Simulation summary

Within DFT-r2SCAN, a potassium substitutional on hafnium (K_{Hf}) in ordered Hf0.5Zr0.5O2 (#2) (an ordered alloy) is found to have a nearest-neighbour K–O distance, charge state +1 of 2.33 Å, a Δr(K) from the lattice site, q = +1 of 0.73 Å, a nearest-neighbour K–O distance, charge state -1 of 2.32 Å, a Δr(K) from the lattice site, q = -1 of 0.19 Å, a nearest-neighbour K–O distance, charge state -2 of 2.32 Å and a Δr(K) from the lattice site, q = -2 of 0.19 Å.